Task: estimate the PET-MAD-S 1.6+D3(BJ) (machine-learned potential) result for tetragonal Al3 As2 P1 (space group I-4m2) (+2.25% strain along the [100] axis, no transverse cell relaxation).
Answer: strain energy E$_s$ 4.567 meV atom⁻¹ and stress along the uniaxial loading direction (positive for tension) 2.962 GPa